CoPtNi2Ge2 [P4mm, #99], in the PdPtNi2Ge2 lattice
functional: GGA-PBEsol
average DOS within approximately ±0.2 eV of the Fermi level: 0.741 states/eV per atom
spin polarization near the Fermi level: -48.82 %
maximum local spin moment: 0.535 Bohr magnetons